1. NiGeF6 (R-3), temperature: 300 K: r2SCAN+U κ_lat 9.0 W/(m·K), lattice thermal conductivity κl in the absence of isotopic disorder 9.0 W/(m·K), phonon thermal conductivity for a grain size of 100 nm 6.4 W/(m·K), phononic thermal diffusivity 3.1 mm²/s, constant-volume volumetric heat capacity ρc_v 2.87 MJ/(m³ K), heat-capacity-weighted anharmonic phonon linewidth as a percentage of frequency 2.0